DFT results

r2SCAN meta-GGA predicts that VCrB₄ [P6/mmm] has a largest atomic magnetic moment of 2.26 μB, a saturation magnetic polarisation J_s of 0.00 T, an abs((N_↑ − N_↓)/(N_↑ + N_↓)) at E_F of 0.00 % and an energy of the lowest non-ferromagnetic order relative to the ferromagnetic state of -17 meV per magnetic atom. r2SCAN meta-GGA predicts that NaV₁₁Ga₈C₄ [C2] (no spin) has a volume of 12.3 A^3/atom.